Simulation summary

Task: estimate the r²SCAN result for a (001) slab of CdCrO4 [I41/a, no. 88] (NM calculation).
Answer: valence band maximum below the vacuum level 8.00 eV

Q: What does r²SCAN give for the (001) surface of BaMn2As2 [I4/mmm]?
A: The valence band maximum below the vacuum level is 1.44 eV.

Task: estimate the r2SCAN+rVV10 result for a (110) slab of AgCdAlTe3 [I-42d, no. 122].
Answer: valence band maximum below the vacuum level 5.60 eV

Task: estimate the r2SCAN+rVV10 result for a (0001) slab of Pb3Bi2Te2S4 [R-3m, no. 166].
Answer: valence band maximum below the vacuum level 5.39 eV

Q: What does r²SCAN give for a (110) slab of ZnInGaO4 [Cmcm, no. 63]?
A: The valence band maximum below the vacuum level is 6.62 eV.

Q: What does r²SCAN give for a (10-1) slab of Cu2O(SO4) [C2/m, no. 12]?
A: The valence band maximum below the vacuum level is 7.02 eV.

Task: estimate the r2SCAN+rVV10 result for the (001) surface of CrSeCl [Pmmn].
Answer: valence band maximum below the vacuum level 6.48 eV

Task: estimate the r2SCAN+rVV10 result for a (11-20) slab of ordered Cd0.8Zn0.2Se [R3m, no. 160].
Answer: valence band maximum below the vacuum level 5.96 eV